amorphous Si3N4 with 4.3 NH2 and 4.3 NH per nm², etch step (*N)2Si(OH)2 + H2O(g) + H2O(g) → (*N)Si(OH)3 + *NH + H2O(g) (H2O breaking the Si-N back bond, with a second H2O as the proton's relay; once the site has reacted with 1 H2O), at the Si that starts bonded to O at 1.65, O at 1.66, N at 1.74 and N at 1.74 Å, whose 1.74 Å bond breaks, 1.16 nm² cell by HSE06-D3(BJ)//r²SCAN+rVV10 (remark: one patch of a glass that a learned potential made; one site of one small amorphous model; the surface is metastable, as it has a lower form) → calculated initial thin-slab band gap including surface states 4.32 eV, E<sub>HOMO</sub> − E<sub>vac</sub> of the slab before reaction -5.19 eV, slab conduction band minimum (CBM) including surface states, relative to vacuum, before reaction -0.87 eV